Calculated properties

Sc7YN8 (P2/m, No. 10), -3% biaxial strain in the (001) plane by PET-OMat-S (machine-learned potential) => E(ε) − E(0) 31.32 meV/atom, average of the two in-plane principal stresses (tension taken as positive) -14.65 GPa
MgO (Fm-3m), +1.2% biaxial strain in the (111) plane by DFT (PBE) => E(ε) − E(0) 2.959 meV/atom, average of the two in-plane principal stresses (tension taken as positive) 4.351 GPa
lead hafnate (PbHfO3) (P4mm, No. 99), +1.6% uniaxial strain along [001], other dimensions held by PET-OMat-S (machine-learned potential) => E(ε) − E(0) 1.969 meV/atom, uniaxial normal stress (compression negative) 2.553 GPa
W2NbC2N (P3m1, No. 156), +3% biaxial strain in the (0001) plane by PET-OMat-S (machine-learned potential) => E(ε) − E(0) 44.43 meV/atom, average of the two in-plane principal stresses (tension taken as positive) 20.71 GPa
wurtzite ZnO (P63mc), +0.8% uniaxial strain along [1-100] by Tersoff (force field) => E(ε) − E(0) 0.298 meV/atom, uniaxial normal stress (compression negative) 0.984 GPa
InB2N3 (Cmc2_1, No. 36), +1.5% biaxial strain in the (100) plane, other dimensions held by PET-OMAD-S (machine-learned potential) => E(ε) − E(0) 8.305 meV/atom, average of the two in-plane principal stresses (tension taken as positive) 10.30 GPa
rhombohedral antimony, +2% biaxial strain in the (0001) plane, other dimensions held by DFT (PBEsol) => E(ε) − E(0) 9.048 meV/atom, average of the two in-plane principal stresses (tension taken as positive) 2.377 GPa
Mn2FeCo (Immm), +2.4% biaxial strain in the (001) plane, other dimensions held by PET-OMat-S (machine-learned potential) => E(ε) − E(0) 13.40 meV/atom, average of the two in-plane principal stresses (tension taken as positive) 7.186 GPa